Calculated properties

parallel bilayer of BN in Ab Ab stacking, -2% equibiaxial strain, bottom-up stacking notation, uppercase anions by r2SCAN+rVV10 (remark: not checked against measurements) => energy relative to Ab Bc stacking 26.45 meV per unit cell, spacing of the atomic planes bounding the van der Waals gap 3.554 Å